Simulation summary

crystal, symmetry, system, theory, remark, surface energy per unit area [J m⁻²]
(010)-oriented orthorhombic Co2Fe3Mn surface, Cmmm, 6.0 Å film, PBEsol+SOC, -, 2.73
(11-20)-oriented trigonal Mo4W3Nb2 surface, P-3m1, 4.5 Å film, PET-OMat-S (machine-learned potential), -, 2.71
(010)-oriented monoclinic InCuSrSe3 surface, P21/m, 8.1 Å film, PET-MAD-S 1.6+D3(BJ) (machine-learned potential), -, 0.64
(111)-oriented cubic Ir6Zr2B surface, Fm-3m, 13.9 Å film, HSEsol, doubtful: it includes the strain energy of another functional's geometry, 2.90
(110)-oriented L21 SnNi2Nb surface, -, 10.8 Å film, r2SCAN+rVV10, -, 1.75
(010)-oriented orthorhombic Ni6Pt5Mn surface, Cmmm, 11.2 Å film, DFT-PBEsol, -, 2.31
(10-10)-oriented hexagonal Zr6GeBi2 surface, P-62m, 19.8 Å film, r2SCAN+SOC, doubtful: it includes the strain energy of another functional's geometry, 1.30
TaRhCoZn, F-43m, "(110) surface, 6.4 Å film", hybrid DFT (HSE06), doubtful: it includes the strain energy of another functional's geometry, 2.37
(11-20)-oriented hexagonal BaLiP surface, P63/mmc, 6.7 Å film, MACE-MPA-0 (machine-learned potential), -, 0.76
(110)-oriented tetragonal In2AgSc3 surface, P4/mmm, 9.5 Å film, rMS-RPBEl, doubtful: it includes the strain energy of another functional's geometry, 1.05
(111)-oriented cubic Rh6Ti2B surface, Fm-3m, 4.5 Å film, DFT-PBEsol, -, 2.55
(100)-oriented tetragonal Ni4La2P3 surface, I-4m2, 7.9 Å film, N12, doubtful: it includes the strain energy of another functional's geometry, 1.60
(11-20)-oriented rhombohedral Bi2AuPt surface, R-3m, 6.0 Å film, PET-OMAD-S (machine-learned potential), -, 0.62
(001)-oriented cubic Al12Si surface, Im-3, 11.4 Å film, hybrid DFT (HSE06), doubtful: it includes the strain energy of another functional's geometry, 0.92
(001)-oriented orthorhombic InNa5O4 surface, Pmmn, 10.9 Å film, hybrid DFT (HSE06), -, 0.78
(001)-oriented tetragonal YMg2 surface, I41/amd, 13.8 Å film, DFT-PBEsol, -, 0.96
(11-20)-oriented hexagonal MoN2 surface, P-6m2, 5.8 Å film, DFT-PBEsol, -, 3.30
(110)-oriented fergusonite NbGdO4 surface, -, 9.6 Å film, hybrid DFT (HSE06), doubtful: it includes the strain energy of another functional's geometry, 1.07
(001)-oriented tetragonal CdTl2GeSe4 surface, I-42m, 10.0 Å film, DFT-PBEsol, -, 0.74
(001)-oriented monoclinic Ti2Zr2C3 surface, C2/m, 5.3 Å film, DFT (r2SCAN), -, 2.19
Co2PtSi2, P4/mbm, "(100) surface, 16.5 Å film", hybrid DFT (HSE06), doubtful: it includes the strain energy of another functional's geometry, 2.18
(010)-oriented orthorhombic VZnO3 surface, Cmcm, 5.1 Å film, PBEsol+U+SOC, doubtful: it includes the strain energy of another functional's geometry, 0.77
(010)-oriented monoclinic SnPb4S2Se3 surface, Cm, 4.2 Å film, PET-OMat-S (machine-learned potential), -, 0.16
InAl4N5, I-4, "(100) surface, 14.2 Å film", r2SCAN+SOC, -, 3.64
Hf2Ga2Al, Fdd2, "(100) surface, 11.6 Å film", hybrid DFT (HSE06), doubtful: it includes the strain energy of another functional's geometry, 1.77
alpha-cristobalite GeO2, P41212, "(001) surface, 9.0 Å film", MACE-MPA-0+D3(BJ) (machine-learned potential), -, 1.51
(11-20)-oriented rhombohedral WTa3C3 surface, R3m, 4.6 Å film, MACE-MPA-0 (machine-learned potential), -, 2.79
(100)-oriented monoclinic Ni2CoNaO6 surface, C2/m, 9.3 Å film, DFT-PBEsol, -, 1.31
(100)-oriented orthorhombic AgCs3F4 surface, Immm, 10.1 Å film, DFT-PBEsol, -, 0.30
(10-11)-oriented rhombohedral In2Te3 surface, R-3c, 9.2 Å film, WC, doubtful: it includes the strain energy of another functional's geometry, 0.06
(110)-oriented tetragonal Pd3NbZr4 surface, P4/mmm, 12.0 Å film, r2SCAN+D3(BJ), -, 2.03
SnS, I4/m, "(100) surface, 11.1 Å film", WC, doubtful: it includes the strain energy of another functional's geometry, 0.09